DFT results

[PBE0-D3(BJ)//ωB97X-D3(BJ)] gas-phase dissociative electron attachment e⁻ + SiF3(OEt) → SiF2(OEt) + F⁻ (remark: not checked against measurements): thermochemical threshold at 0 K = 3.54 eV
[CCSD(T)//ωB97X-D3(BJ)] gas-phase DEA reaction TiOI + e⁻ → TiO⁻ + I (remark: not checked against measurements; some of this molecule's thresholds have a large triples correction): thermochemical threshold at 0 K = 1.95 eV
[ωB97M-V//ωB97X-D3(BJ)] gas-phase dissociative ionization e⁻ + MgCp(SH) → MgCp⁺ + SH + 2 e⁻ (remark: not checked against measurements): thermochemical threshold at 0 K = 10.17 eV
[r²SCAN-D4//ωB97X-D3(BJ)] the gas-phase dissociative electron attachment e⁻ + SiCpMe2 → SiMe2⁻ + Cp (remark: not checked against measurements): thermochemical threshold at 0 K = 1.51 eV